First-principles data

ωB97X-D3(BJ) predicts that B(CH$_3$)(NH$_2$)$_2$ + NH$_3$ → B(NH$_2$)$_3$ + CH$_4$ (gas-phase protonolysis) has an internuclear separation of the reacting B–C bond in the first reactant of 1.59 Å, a Mayer bond order of the reacting B-C bond in the first reactant of 1.17, a net charge on the B atom in reactant 1 by Hirshfeld partitioning of 0.18 e, a d(H–N) of the reacting bond in the second reactant of 1.01 Å and a Mayer bond index for the H-N bond that reacts in the second reactant of 1.00.